Computed values

| crystal | space group | system | method | average lithium binding energy Eb [eV per atom] | average open-circuit voltage (OCV) for full lithium removal [V] | volume expansion on Li insertion, relative to the empty host [%] | energy of the fully Li-extracted structure relative to competing phases [meV/atom] |
|---|---|---|---|---|---|---|---|
| Li3NiCoO5 | P-1 | element: Li | r2SCAN+U | 4.65 | 4.65 | 8.8 | 448 |